Calculations on orthorhombic Ca1 Cs1 F7 Zr1 (space group Cmcm) with r2SCAN meta-GGA yield a distance to the next valence band of 0.00 eV.
With r2SCAN meta-GGA, we obtain for Li4NbO4 (space group I4/m) a quadrupole coupling size (Nb) of 335 MHz, a highest NQR line (Nb) of 55.9 MHz, a field gradient Vzz (O) of 4.41 ×10²¹ V/m², a field gradient's asymmetry (O) of 0.26, a quadrupole coupling size (O) of 2.73 MHz and a highest NQR line (O) of 0.809 MHz.
Calculations on hexagonal Ge1 Sn2 Sr6 (space group P-62m) with r2SCAN meta-GGA yield an interband ε2 (0.5 eV) of 4.6, an interband ε2 (0.75 eV) of 2.8, an interband ε2 (1 eV) of 3.4, an interband ε2 (1.25 eV) of 7.7, an interband ε2 (1.5 eV) of 13 and an interband ε2 (2 eV) of 20.
Calculations on tetragonal Co3 Si1 (space group I4/mcm) with r2SCAN meta-GGA yield a states at the Fermi level per eV per atom of its element (Co 3d) of 0.87 and a states at the Fermi level per eV per atom of its element (Si 3p) of 0.12.
Calculations on SrI2 (space group Pbca) with r²SCAN+rVV10 yield an electron mass (along c) of 0.97 m_e, an electron mass (along b) of 1.1 m_e and an electron mass (along a) of 3.6 m_e.
Calculations on monoclinic lithium metazirconate with r²SCAN shifted to the HSE06 gap yield a refractive index at long wavelengths of 1.92, an electronic permittivity of 3.68, a refractive index at 589 nm of 1.95, a birefringence at long wavelengths of 0.064, a birefringence at 589 nm of 0.069 and a Abbe number of 42.
Calculations on tetragonal In2 Mg2 Sr1 (space group P4/nmm) with r2SCAN meta-GGA yield a formation energy of -0.34 eV/atom.
Calculations on monoclinic Cd1 Mg1 S2 (space group C2/m) with r2SCAN meta-GGA yield a mean Bader charge (Mg) of 1.71 e, a mean Bader charge (Cd) of 1.03 e and a mean Bader charge (S) of -1.37 e.